DFT results

| formula | space group | functional | result |
|---|---|---|---|
| Ni<sub>2</sub>LaGe<sub>3</sub> | I4/mmm | DFT (r2SCAN) | electrons per atom (filled shells, La 5d) 2.3; band centre from the Fermi level (filled shells, La 5d) -2.84 eV; electrons per atom (filled shells, La 4f) 0.2; band centre from the Fermi level (filled shells, La 4f) -1.92 eV; electrons per atom (filled shells, Ni 3d) 8.9; band centre from the Fermi level (filled shells, Ni 3d) -2.02 eV |
| V5Te8 | P-3m1 | r2SCAN+rVV10 | mean Bader basin volume (V) 11.8 Å³; mean Bader basin volume (Te) 33.5 Å³ |
| CoLa<sub>3</sub>C<sub>4</sub> | C2/m | DFT (r2SCAN) | elastic constant (C11) 253 GPa; elastic constant (C12) 42.9 GPa; elastic constant (C13) 80.0 GPa; elastic constant (C22) 159 GPa; elastic constant (C23) 66.1 GPa; elastic constant (C33) 129 GPa |
| SrPd2Ag | R-3m | DFT (r2SCAN) | states at the Fermi level 0.30 per eV per atom |
| PaS<sub>2</sub>Cl | Cmcm | r2SCAN+rVV10 | band centre from the valence band top (filled shells, Cl 3p) -4.17 eV |
| Rb2ThMo3O12 | C2/c | DFT (r2SCAN) | gap slope with pressure -31.9 meV/GPa; theoretical gap slope with log volume 1.05 eV; theoretical least direct gap slope with log volume 1.06 eV; hydrostatic bulk modulus 33.1 GPa |
| Co2CuSi2 | P4/mbm | DFT (r2SCAN) | field gradient Vzz (Co) -1.57 ×10²¹ V/m²; field gradient's asymmetry (Co) 0.54; quadrupole coupling size (Co) 16.0 MHz; highest NQR line (Co) 3.32 MHz; field gradient Vzz (Cu) -2.72 ×10²¹ V/m²; field gradient's asymmetry (Cu) 0.00 |
| IrNiMg<sub>4</sub>La<sub>2</sub> | Amm2 | DFT (r2SCAN) | mean Bader charge (La) 1.11 e; mean Bader charge (Mg) 1.01 e; mean Bader charge (Ni) -2.80 e; mean Bader charge (Ir) -3.48 e |